Computed values

FrKScAgCl6 [F-43m] was studied in PBEsol (remark: doubtful: the cell and its end members may not have kept one structure), where its mixing enthalpy with respect to Fm-3m Fr2ScAgCl6 and Fm-3m K2ScAgCl6 equals 1.841 meV atom⁻¹. The (101) surface plane of tetragonal Ta4FeRh [P4/mcc] (slab thickness = 7.8 Å) was studied in PBEsol, where its density of states N(E) averaged over approximately E_F ± 0.2 eV equals 1.146 states/eV per atom. Within r2SCAN, aluminum-site zinc (4-fold site) in tetragonal La2Pt4Al3Sn [P-4m2] (6.67% Zn-doped) is found to have a density of states N(E) averaged over approximately E_F ± 0.4 eV of 0.550 states/eV per atom. Within PBEsol, calcium-site yttrium in monoclinic Sr2CaTaO6 [P21/c] (1-in-4 replacement) is found to have a substitution energy E_sub of -3.96 eV.